Simulation summary

Pr2H2I3Br [No. 156] by r2SCAN+rVV10 → valence-band hole effective mass within the ab plane 1.4 m_0, hole effective mass along [001] 2.0 m_0
Sr3NiGe2O8 [No. 164] by r2SCAN+U → valence-band hole effective mass within the ab plane 1.6 m_0, hole effective mass along [001] 40 m_0
Y2BiIrO8 [Cmmm] by DFT-r2SCAN → hole effective mass along [100] 3.2 m_0, b-axis hole mass mh,b 6.6 m_0, hole effective mass along [001] 37 m_0
Cs2Ge3Cl8 [No. 12] by r2SCAN+rVV10 → b-axis hole mass mh,b 2.1 m_0, mh* (30° from c*) 15 m_0
MoTeSe [No. 160] by r2SCAN+rVV10 → valence-band hole effective mass within the ab plane 0.95 m_0, hole effective mass along [001] 1.8 m_0
Na3Ti2O2(PO4)2F [No. 42] by DFT-r2SCAN → hole effective mass along [100] 2.2 m_0, hole effective mass along [001] 2.5 m_0
Rb3AgCr2O8 [P-3m1] by DFT-r2SCAN → valence-band hole effective mass within the ab plane 14 m_0
CsRb3K2I6 [No. 12] by r2SCAN+rVV10 → mh* (6° from a) 2.5 m_0, b-axis hole mass mh,b 2.8 m_0, mh* (6° from c*) 2.9 m_0
Rb2BaCeS4 [No. 74] by r2SCAN+rVV10 → b-axis hole mass mh,b 1.1 m_0, hole effective mass along [001] 1.2 m_0, hole effective mass along [100] 1.3 m_0
Na3CoCr3O8 [R-3m] by r2SCAN+U → valence-band hole effective mass within the ab plane 3.8 m_0, hole effective mass along [001] 7.8 m_0
Rb2La2NpS6 [No. 12] by r2SCAN+rVV10 → b-axis hole mass mh,b 3.6 m_0, hole effective mass along [100] 5.3 m_0
Y6MgSn2S14 [P3] by DFT-r2SCAN → valence-band hole effective mass within the ab plane 1.4 m_0, hole effective mass along [001] 6.5 m_0
Co2Te3O7(SeO3) [No. 62] by r2SCAN+U → hole effective mass along [100] 3.1 m_0, b-axis hole mass mh,b 5.6 m_0, hole effective mass along [001] 9.5 m_0
NaCa2PuO6 [P21/c] by DFT-r2SCAN → effective mass of holes at 2° to the c-axis 2.0 m_0, b-axis hole mass mh,b 4.5 m_0, effective mass of holes at 2° to the bc-plane normal 14 m_0
C8H18MnN16O6 [No. 2] by r2SCAN+rVV10 → hole effective mass mh* at 5° from [010] 45 m_0
Rb3Pa2UAs6 [No. 12] by r2SCAN+rVV10 → b-axis hole mass mh,b 1.5 m_0, hole effective mass along [100] 1.5 m_0, hole effective mass perpendicular to the ab plane 17 m_0